{"formula": "amorphous SiO2 with 4.1 OH per 100 Å² of surface", "case": "reaction O-[C6H12BO2]* + MoO2Cl2 → O-MoOCl2(O[C6H12BO2])* at a full inhibitor layer of pinacolborane (bound by HBpin + H* → BC6H12O2* + H2; 2.8 per nm²), less one molecule per cell,, 1.45 nm² of surface per supercell", "xc": "optB88-vdW//r2SCAN+rVV10", "remark": "not checked against measurements; one patch of a glass that a learned potential made; the slab has a lower form", "transition-state energy referenced to the reactants at infinite separation [eV]": 0.82, "activation barrier from the adsorbed state [eV]": 1.60, "ΔE_rxn (separated reactants → adsorbed products) [eV]": -0.23}
{"formula": "amorphous Si3N4 with 4.3 NH2 and 4.3 NH per nm²", "case": "reaction [C2H3O2]* + Hf(OiPr)4 → OiPr* + [C2H3O2]Hf(OiPr)3 (Hf(OiPr)4 = tetraisopropoxohafnium) at a full inhibitor layer of acetic acid (bound by AcOH + NH2* → C2H3O2* + NH3; 4.3 per nm²), less one molecule per cell,, 1.16 nm² cell", "xc": "optB88-vdW//r2SCAN+rVV10", "remark": "not checked against measurements; from a constrained structure, not a true saddle; its edge-sharing tetrahedra may be unusually reactive; one patch of a glass that a learned potential made; the slab has a lower form", "transition-state energy referenced to the reactants at infinite separation [eV]": 0.31}
{"formula": "clean Ru(0001) surface", "case": "reaction HfCp(NMe2)3 → Hf(C5H5)(NMe2)2* + NMe2* (HfCp(NMe2)3 = (cyclopentadienyl)tris(dimethylamido)hafnium) at a full inhibitor layer of CF3COOH (bound by CF3COOH → C2O2F3* + ½ H2; 6.3 per nm²), 1.57 nm² of surface per supercell", "xc": "r2SCAN+rVV10", "remark": "not checked against measurements; a surface atom is drawn up, over an unknown barrier; its electronic state is in doubt; the top may be a constrained point on the way into the layer", "transition-state energy referenced to the reactants at infinite separation [eV]": 5.72, "inhibitor-induced shift in transition-state energy (inhibited minus uninhibited surface, each at its best site) [eV]": 8.21}